- GaAl2N3 (Cc), (010) surface, 9.4 Å film: DFT-r2SCAN ionization energy 5.91 eV
- Pd3Te8 (R-3): DFT-r2SCAN lattice constant a 9.505 Å, lattice constant c 10.80 Å
- Zr₂Ni₂Au (P4/mbm), (100) slab, film 10.4 angstroms in thickness: DFT-r2SCAN density of states within about 0.2 eV of the Fermi level 0.667 states/eV per atom
- TiCuAu8 (C2/m): DFT (LDA) (remark: doubtful: it includes the strain energy of another functional's geometry) formation energy -0.13 eV per atom
- ScAl₃Se₄Te₂ (C2): DFT-r2SCAN (remark: doubtful: the cell and its end members may not have kept one structure) energy of mixing from Sc2Se2Te and Al2Se2Te in the Immm structure 17.71 meV/atom
- Ba₂CuP₂O₈, (001) slab, thickness ~13 Å, S replacing the outermost O atoms: HISS electron affinity 5.55 eV
- Ag₂Ga₂STe₃ (C2), As replacing Te (site 1 of 2), 1 in every 12 substituted: r2SCAN+D4 calculated widest gap near the Fermi level 0.630 eV, calculated gap between filled and empty levels 0.112 eV
- La₅Si₂Te (Fmmm): DFT-r2SCAN (remark: doubtful: this method may have relaxed the cell to another structure than the given one) density of states within about 0.4 eV of the Fermi level 1.055 states/eV per atom
- Zr₂RhCo (Cmcm): MACE-MPA-0 (machine-learned potential) elastic Debye temperature 280.2 K
- MnGeTe₃ (R-3), two-dimensional crystal, number of layers: 1: PBEsol+DMFT largest lasting moment of a d shell in the paramagnet 3.958 μB, largest instantaneous moment of a d shell 4.060 μB
- Ca₂AlGaO₅ (P1): N12-SX (remark: doubtful: it includes the strain energy of another functional's geometry) energy of mixing from Ca2Ga2O5 and Ca2Al2O5 in the Ima2 structure 1.150 meV/atom
- TiB (Pnma), (110) surface, 5.4 Å film: DFT-PBEsol surface energy 3.47 J/m²
- Sb₄S₂SeTe₃ (Cm): rVV10 (remark: without LO-TO splitting) highest zone-center phonon 210 cm⁻¹
- zinc-blende MgSe (F-43m), Rh substituting for Mg, 12.5% Rh: rSCAN net spin moment of the cell 3 μB, largest spin moment on one atom 1.892 μB
- Bi₃SbSe₃Te₃ (Cm), neutral F in an interstitial position, vs. pure elements, 30 atoms/cell: SevenNet-l3i5 (machine-learned potential) (remark: doubtful: it includes the strain energy of another functional's geometry) formation energy -2.01 eV
- BeZnSi₂As₄ (I-4): PET-MAD-S 1.6 (machine-learned potential) volume 20.2 Å³ per atom